Calculated properties

clean platinum (111) surface, reaction N2H4 → NH2* + NH2* (dissociative adsorption), in-plane supercell area 1.07 nm² by r2SCAN+rVV10 (remark: a structure isn't fully relaxed; its electronic state is in doubt) → zero-point vibrational energy (ZPVE) correction to the barrier height, measured from the adsorbed state -0.15 eV, ZPE correction to the transition state energy, referenced to the separated reactants -0.05 eV, zero-point vibrational contribution to the energy of reaction, with the separated reactants as the zero of energy and the product as the final state -0.07 eV
reaction HCOOH* → CHOH* + O* on Ru(10-15) precovered with 1.2 DMPD per nm², 1.69 nm² cell, dmpd: 2,4-dimethylpentadienyl by r2SCAN+rVV10//rev-vdW-DF2 (remark: the same calculation in rev-vdW-DF2 missed its lab check on clean surfaces' barriers; the clean surface was searched harder than the layer; the clean surface's cell may differ in width) → transition-state energy relative to that on the clean surface, both referenced to the gas phase 0.18 eV
the reaction CHCCHCHCO* → CHCHCCH* + CO* on Ir(100) by harmonic transition-state theory on rev-vdW-DF2 (remark: this method missed its lab check on barriers) → log₁₀ of the forward rate constant k_f (s⁻¹) at 200 °C 9.8, log₁₀ of the forward rate constant k_f (s⁻¹) at 300 °C 10.4, log₁₀ of the forward rate constant k_f (s⁻¹) at 400 °C 10.8, log10 k_b (s⁻¹ per site, unit coverages) at 300 °C 1.5
CoSi2, open step along [11-2] on the (111) surface, fluorite structure, unreconstructed, terrace ending in a whole Si-Co-Si layer, one layer high, from the vicinal (597) surface with terraces 13.2 Å wide, lowest-energy edge termination in PBEsol at midway chemical potentials, whose least coordinated atom is Si with 5 neighbours, with 1 more Si atom per period than the crystal and its terraces would have, mean over the Si atoms with 6 neighbours within 2.76 Å by DFT (PBEsol) → outward displacement from the bulk position normal to the vicinal surface -0.11 Å, mean bond-length relaxation (d − d_bulk)/d_bulk -1.9 %
α-Al₂O₃ (R-3c), Co replacing Al (Co_Al), charge -1, spin 3/2, about C3 symmetry, nucleus: Al with 6 O at 1.81 to 1.98 Å, 3.57 Å from the atom with the most spin, mean of 3 alike by HSE06 hybrid DFT → quadrupole coupling constant C_Q(²⁷Al) -3.81 MHz, η 0.67, integrated spin magnetization in the atom's Voronoi volume 0.001 electrons
pristine GaN(10-10), C atom (bonded to H and 2 C, and to N of the surface) of intact adsorbed RuCp2, adsorbed at an areal density of 1.01/nm² by PBEsol ΔSCF on r2SCAN+rVV10 geometries (remark: its lab check passed, but had no case like this; partly dissociated, with a bond stretched by over 18%) → C 1s binding energy (referenced to the vacuum level of the adsorbate-free surface, calibrated to one measured line) 290.64 eV
the reaction SiH3SiHSiH3* → SiH3SiH* + SiH3* on Ni/Si-terminated NiSi(010) (axes b < a < c) by r2SCAN+rVV10//rev-vdW-DF2 (remark: not checked against measurements; the surface itself rearranges; an adsorbate has partly split; a pose with a barely broken bond is lower) → surface reaction energy ΔE, each adsorbate in its own cell -0.55 eV
InAl₃As₄ (P-43m), Cu replacing Al (Cu_Al), ordered alloy by DD-RSH-CAM → nearest-neighbor Cu-As distance (charge state 0) 2.43 Å, off-centre displacement of the Cu atom at charge 0 0.09 Å, nearest-neighbor Cu-As distance (charge state -1) 2.48 Å, off-centre displacement of the Cu atom at charge -1 0.01 Å, nearest-neighbor Cu-As distance (charge state -2) 2.42 Å, off-centre displacement of the Cu atom at charge -2 0.01 Å
α-cristobalite SiO2(101) with 4.9 single silanols per nm², etch step (*NH)3SiF + HF(g) + HF(g) → (*NH)2SiF2 + *NH2 + HF(g) (HF breaking the Si-N back bond, with a second HF as the proton's relay; NH in place of three of the site's O neighbours), 1.63 nm² cell by ωB97M-V//r2SCAN+rVV10 (remark: not checked against measurements; a proton is already shared or passed in the adsorbed state) → total adsorption energy of both molecules before reaction, negative if bound -0.94 eV
Al(C₂H₅)₂Cl/NiAl(100) (Al-terminated) by rev-vdW-DF2 (remark: some starts fell apart, so it may be short-lived) → change in zero-point vibrational energy (ZPVE) upon adsorption -0.01 eV, Bader net charge Q_ads -1.32 e, ΔWF on adsorption, 1.0 nm² per adsorbate -0.26 eV, wavenumber of the stiffest harmonic adsorbate mode 2987 1/cm
anatase TiO2 (I41/amd), Cr on Ti's site, net spin 1 μB at charge +3 and 2 μB at charge +2 by r2SCAN meta-GGA (remark: the same atoms are lower as another defect; the spin is unsure) → ΔQ (+3/+2) 2.29 amu^½ Å, largest shift in atomic position between the relaxed +3 and +2 charge states 0.13 Å
Ca/Sn co-substituted wurtzite AlN with cation-site fractions of 25% Ca and 25% Sn, fully relaxed, one Al₂₄Ca₁₂Sn₁₂N₄₈ SQS, lowest unconstrained polarization switching pathway found for 48 f.u. by HSE06 on r2SCAN+rVV10 geometries (remark: not checked against measurements) → energy barrier for polarization reversal 55.7 meV per formula unit
InGaZnO₄ (P2/m), F–W defect pair (Fᵢ–W_In), Ga and Zn ordered in rows, charge +1, spin 1/2, on the In site with 6 O at a mean 2.19 Å, about Cs symmetry, nucleus: W with 6 O at 1.74 to 2.08 Å, part of the defect and with the most spin by r2SCAN on HSE06 geometries (remark: sensitive to the k-mesh) → integrated spin magnetization in the atom's Voronoi volume 0.740 electrons
amorphous In-Ga-Zn oxide (In:Ga:Zn = 4:2:3), In atom (bonded to 5 O; 3.54 Å from the defect) at an O vacancy (charge 0; the missing O was bonded to 1 In, 1 Ga and 1 Zn; nearest metals Ga at 1.7 Å, Zn at 1.9 Å, In at 2.4 Å, Zn at 3.0 Å and Zn at 3.5 Å) by LAK on r2SCAN geometries (remark: such values missed their lab check, which had only other elements; a learned potential made the glass) → indium-115 quadrupolar coupling C_Q -161 MHz
amorphous HfO2 on monolayer WSe2, W atom (bonded to 5 Se at 2.49 to 2.54 Å and 1 W at 3.09 Å; 2.5 Å from the defect's centre; 3.1 Å into the monolayer WSe2 from the other interface) at a Se vacancy (charge -1; spin moment 1 μB; 1.6 Å into the monolayer WSe2 from the interface) in a stack by HSE06 ΔSCF on HSE06+D3(BJ) geometries (remark: atoms' shifts narrowly missed their lab check; one small model of the interface; the mean of any spin-split line) → W 4f BE shift with respect to the mean line of pristine 1L WSe₂ -0.64 eV
Si-terminated (112) slab of tetragonal WSi₂ with Sc substituted at one Si site 0.5 Å below the surface, structural relaxation displaces scandium from the site by rev-vdW-DF2 (remark: this method missed its lab check on pure metals) → Sc-for-Si substitution energy vs. solid scandium and silicon -0.82 eV, segregation energy relative to the equivalent site 4.4 Å below the surface (negative if this site is favored) -1.74 eV